We ran r²SCAN on O interstitial in low-density amorphous InGaZnO₄ (4.75 g/cm³) (charge -1, with O bonded to Ga at 2.06 Å, In at 2.14 Å, In at 2.34 Å, In at 2.55 Å) (remark: a learned potential made the glass; a lower form of another sort isn't counted) and found that its Bader charge of that O is -1.09 e.
We ran optB88-vdW//rev-vdW-DF2 on the CH₃C adlayer on the Sc/Si-terminated ScSi(010) surface (c < a < b) (lateral cell area: 1.16 nm²) (remark: not checked against measurements) and found that its mean formation energy per adsorbate (0.9 per nm², against CH4(g) and H2(g)) is 1.92 eV, its mean formation energy per adsorbate (1.7 per nm², against CH4(g) and H2(g)) is 1.83 eV, its mean formation energy per adsorbate (2.6 per nm², against CH4(g) and H2(g)) is 1.87 eV, its mean formation energy per adsorbate (3.4 per nm², against CH4(g) and H2(g)) is 1.86 eV, its mean formation energy per adsorbate (4.3 per nm², against CH4(g) and H2(g)) is 1.86 eV and its mean formation energy per adsorbate (5.2 per nm², against CH4(g) and H2(g)) is 1.87 eV.
When a freestanding (211)-oriented antipolar Pbca HfO₂ thin film with a thickness of 5 cation layers (hkl in the 10.0 × 5.2 × 5.0 Å cell setting, 8 H₂O/89 Å² adsorbed on each face) is calculated with r²SCAN+rVV10 (remark: not checked against measurements; some molecules are loosely bound and turn easily; sensitive to the arrangement of H), the magnitude of the difference between its faces' vacuum levels is 0.01 eV.
When diffusion of Al-site Si via Al vacancies in Al (path: the lowest for long-range travel) is calculated with PBEsol, the migration barrier is 0.55 eV.
We ran PBEsol on wurtzite-type AlN with lutetium substituted on 16.7% of the cation sites ((0001) layer biaxially strained by +3%, one quasi-random Al₄₀Lu₈N₄₈ structure, one polar domain) (remark: not checked against measurements) and found that its elastic constant C11 is 280 GPa, its elastic constant C12 is 110 GPa, its elastic constant C13 is 114 GPa, its elastic constant C33 is 202 GPa and its elastic constant C44 is 110 GPa.
When Ta(CH₃)₂Cl₂_ad on N-term. ε-TaN(101̄1) is calculated with optB88-vdW//rev-vdW-DF2 (remark: the same calculation in rev-vdW-DF2 missed its lab check; some starts fell apart, so it may be short-lived), the formation energy (against Ta(s), CH4(g), HCl(g) and H2(g)) is -3.62 eV.
We ran rev-vdW-DF2//r²SCAN+rVV10 on the reaction SiMe3(NMe2) → SiMe3* + NMe2* (opening one of the surface's Si-O bonds; SiMe3(NMe2) = (dimethylamino)trimethylsilane) on α-cristobalite SiO2(101) with 4.9 Si-H per nm² (1.63 nm² cell) (remark: not checked against measurements) and found that its reaction energy (from the separated reactants to the adsorbed products) is 0.95 eV.
We ran HSE06 (partly with r²SCAN force constants) + T-matrix and Boltzmann transport on Sn on Ge's site in rutile GeO2 (space group P42/mnm) (neutral, averaged over directions) (remark: the same calculation in r2SCAN missed its lab check) and found that its threshold defect concentration (lowering the lattice thermal conductivity at 300 K by 10%) is 7.2e+19 cm⁻³.
When CH3C(C)CHC(C)CH2 adsorbed on Ru(0001) is calculated with RPBE//rev-vdW-DF2 (remark: the same calculation in rev-vdW-DF2 missed its lab check), the formation energy (against CH4(g) and H2(g)) is 7.95 eV.
When the (111) extrinsic stacking fault in CdSe (space group F4̄3m, no. 216) (with a periodicity of 57 Å) is calculated with HSE06 on r²SCAN geometries, the calculated band gap without the fault is 1.486 eV.
We ran r²SCAN+rVV10 on the reaction Si-O + H2O → Si-OH + H-O of one molecule with one Si-O bond in amorphous SiOₓ with x = 1.5 (modelled as Si44O66) (at one 1.64 Å bond picked for a low transition state, with the attacked Si bonded to 3 O and 1 Si, and the leaving O to 2 Si at an angle of 141° to the bond) (remark: the glass is a bond-switching model) and found that its zero-point correction to the energy of the molecule beside the bond before it reacts (relative to the free gas and the empty glass) is 0.08 eV, its zero-point correction to the transition-state energy (relative to the free gas and the empty glass) is 0.00 eV and its zero-point correction to the reaction energy (from the free gas and the empty glass) is 0.11 eV.
When one impact of a neutral 25 eV He atom on adsorbate-free W(100) (incident along the normal, on a line that passes 1.65 Å from W at the top and 1.80 Å from W at the top, slab at 0 K) is calculated with r²SCAN molecular dynamics (remark: not checked against measurements; one trajectory, not a mean), the number of the slab's bonds left broken is 0.00.
We ran PBE0-D3(BJ) on the gas-phase reaction VCl3(NiPr2) → VCl3 + NiPr2 and found that its V-N distance to the leaving ligand in the reactant is 1.781 Å, its total Wiberg-Mayer bond order to the leaving ligand is 1.26, its relaxed force constant of the bond that breaks is 377 N/m, its Bader charge on the leaving ligand in the reactant is -0.17 e and its electronic dissociation energy to unrelaxed fragments is 320 kJ/mol.
We ran ωB97M-V/SMD//B3LYP-D4 on the second intermediate in the aqueous cleavage of the Si-O bond of Si(OH)F2-OSiH3 (a cluster model of SiO2) by two HF (3 further explicit waters, etchant at 1 mol/L, its parts already together, associative path; at this point: adduct) and found that its Si-O Wiberg bond order (bond to the leaving group) is 0.41, its intrinsic atomic orbital charge on the central Si is 2.03 e and its intrinsic atomic orbital charge on the leaving O is -0.85 e.
When a two-atom system of uncharged Cu and Se in free space (lowest-energy state found, zero impact parameter, as a function of c.m. collision energy) is calculated with scalar-relativistic Hartree-Fock (remark: not checked against measurements), the distance of closest approach (at 1 eV) is 1.820 Å, the distance of closest approach (at 3 eV) is 1.697 Å, the distance of closest approach (at 10 eV) is 1.487 Å, the distance of closest approach (at 30 eV) is 1.255 Å, the distance of closest approach (at 100 eV) is 0.999 Å and the distance of closest approach (at 300 eV) is 0.796 Å.
We ran LAK on r²SCAN geometries on an H atom (of a hydroxyl; nearest O at 0.992 and 1.80 Å; its O has Zn at 2.02 Å (which has 4 O), In at 2.25 Å (5 O), In at 2.40 Å (5 O)) at interstitial H (charge +1; as a hydroxyl; nearest metals Zn at 2.5 Å, In at 2.6 Å, Ga at 2.6 Å, In at 2.7 Å and In at 3.0 Å) in amorphous indium gallium zinc oxide with an atomic ratio of In:Ga:Zn = 4:1:1 (remark: such values missed their lab check, which had only other elements; a learned potential made the glass) and found that its quadrupole coupling C_Q of ²H is 0.215 MHz and its field-gradient asymmetry η is 0.03.